Simulation summary

1. Si(100)-(2×1), with one OH and one H on each dimer, and every OH on the same side of the row, O atom (in Cl2MoO2; bonded to Mo, and to Si of the surface) of reacted MoO2Cl2 (inserted into a surface Si-Si bond), coverage 0.85 per nm²: r2SCAN+rVV10 (remark: other products may be lower) d(O–Mo) 1.85 angstrom, distance from adsorbate O to the bonded surface Si atom 1.67 angstrom, vertical distance above the highest heavy atom of the adsorbate-free surface -0.4 angstrom
2. densified vitreous SiO2, one CO molecule: transition-state theory on PBE0-D3(BJ) on r2SCAN+rVV10 geometries (remark: not checked against measurements; the glass is a bond-switching model; uncertain by an order of magnitude or more; a real film may be far more permeable) log10 P (P in mol m⁻¹ s⁻¹ Pa⁻¹, dilute gas, 25 °C, median of 5 cells) -49.6, log10 P (P in mol m⁻¹ s⁻¹ Pa⁻¹, dilute gas, 200 °C, median of 5 cells) -37.2, log10 P (P in mol m⁻¹ s⁻¹ Pa⁻¹, dilute gas, 400 °C, median of 5 cells) -30.8, log10 P (P in mol m⁻¹ s⁻¹ Pa⁻¹, dilute gas, 900 °C, median of 5 cells) -24.3